Computed values

We ran r2SCAN on HSE06 geometries on substitutional niobium in C in Fd-3m, no. 227 (charge 0, spin 1/2, about D2d symmetry, nucleus: C with 4 C at 1.53 to 1.55 Å, 4.39 Å from the atom with the most spin, mean of 8 alike) (remark: in a test radical the isotropic part was over 25% off the all-electron value) and found that its carbon-13 contact hyperfine coupling is 2.64 MHz and its b(¹³C) (where A∥ = a + 2b) is 0.24 MHz. When cadmium on the silicon site in 4H-SiC (4H polytype, charge +1, spin 3/2, on the hexagonal site of Si, about C3v symmetry, nucleus: C with 4 Si at 1.88 to 1.89 Å, 2.88 Å from the atom with the most spin, mean of 6 alike) is calculated with PBEsol on HSE06 geometries, the carbon-13 contact hyperfine coupling is 2.68 MHz, the b(¹³C) (where A∥ = a + 2b) is 2.14 MHz and the site spin magnetisation (Voronoi-cell integration) is 0.064 electrons.